Computed values

Q: What does PET-OMat-S (machine-learned potential) give for N2TaV (space group Amm2) (-0.8% biaxial strain in the (001) plane)?
A: The energy relative to the unstrained cell is 3.201 meV/atom and the mean in-plane stress, positive in tension is -6.626 GPa.

Q: What does SevenNet-l3i5+D3(BJ) (machine-learned potential) give for LiPS3 (space group C2/m) (+2% uniaxial strain along [010], other dimensions held)?
A: The energy relative to the unstrained cell is 0.870 meV/atom and the uniaxial stress, positive in tension is 0.696 GPa.

Task: estimate the PBE result for CdMgSTe (space group P3m1) (+2% biaxial strain in the (0001) plane).
Answer: energy relative to the unstrained cell 4.694 meV/atom and mean in-plane stress, positive in tension 1.325 GPa

Task: estimate the PBE result for willemite-II silicon nitride (-1.2% uniaxial strain along [111]).
Answer: energy relative to the unstrained cell 2.256 meV/atom and uniaxial stress, positive in tension -6.040 GPa

Task: estimate the PET-OMat-S (machine-learned potential) result for CoAg2Cu (space group Pmm2) (+3% biaxial strain in the (001) plane, other dimensions held).
Answer: energy relative to the unstrained cell 18.85 meV/atom and mean in-plane stress, positive in tension 6.288 GPa

Task: estimate the PET-OMAD-S (machine-learned potential) result for zinc-blende gallium antimonide (+1.5% uniaxial strain along [111]).
Answer: energy relative to the unstrained cell 1.631 meV/atom and uniaxial stress, positive in tension 1.229 GPa

Task: estimate the PBEsol result for ordered Ga0.5Al0.5P (space group P-4m2) (-0.75% uniaxial strain along [001]).
Answer: energy relative to the unstrained cell 0.330 meV/atom and uniaxial stress, positive in tension -0.661 GPa

Q: What does PBE+D3 give for wurtzite cadmium sulphide (+2.4% uniaxial strain along [0001])?
A: The energy relative to the unstrained cell is 2.708 meV/atom and the uniaxial stress, positive in tension is 1.587 GPa.

Task: estimate the PET-OMat-S (machine-learned potential) result for AgHg2InY4 (space group R-3m) (+2.25% shear strain between [0001] and [11-20]).
Answer: energy relative to the unstrained cell 0.794 meV/atom and shear stress 0.443 GPa

Q: What does PET-OMAD-S (machine-learned potential) give for Mo2NiW (space group Cmm2) (-0.8% uniaxial strain along [100])?
A: The energy relative to the unstrained cell is 0.610 meV/atom and the uniaxial stress, positive in tension is -1.720 GPa.

Q: What does SevenNet-0 (machine-learned potential) give for CuHf2Ni (space group Amm2) (+1% biaxial strain in the (001) plane)?
A: The energy relative to the unstrained cell is 0.842 meV/atom and the mean in-plane stress, positive in tension is 0.827 GPa.

Task: estimate the PET-OMAD-S (machine-learned potential) result for AlC3Ti2W2 (space group P3m1) (-1% uniaxial strain along [0001]).
Answer: energy relative to the unstrained cell 1.038 meV/atom and uniaxial stress, positive in tension -2.803 GPa

Q: What does MACE-MPA-0 (machine-learned potential) give for Ta2NbVO10 (space group Pm) (+2% uniaxial strain along [100])?
A: The energy relative to the unstrained cell is 2.388 meV/atom and the uniaxial stress, positive in tension is 2.513 GPa.

Q: What does SevenNet-l3i5 (machine-learned potential) give for Co2Cu2IrPt (space group P3m1) (+1.5% uniaxial strain along [0001])?
A: The energy relative to the unstrained cell is 2.306 meV/atom and the uniaxial stress, positive in tension is 3.846 GPa.

Task: estimate the rev-vdW-DF2 result for WNbSe2Te2 (space group P3m1) (-1.6% biaxial strain in the (0001) plane).
Answer: energy relative to the unstrained cell 6.677 meV/atom and mean in-plane stress, positive in tension -2.711 GPa

Q: What does PET-MAD-S 1.6+D3(BJ) (machine-learned potential) give for ordered Ge2.5Si0.5N4 (space group R-3m) (+1.5% biaxial strain in the (11-20) plane)?
A: The energy relative to the unstrained cell is 7.776 meV/atom and the mean in-plane stress, positive in tension is 8.506 GPa.